compound; space group; method; remark; maximum local spin moment [μB]
UPt; Cmcm; WC; doubtful: a label or description may not fit the structure that was computed; 0.761
NiSn₂F₆; Cmce, no. 64; PBE+U; -; 1.840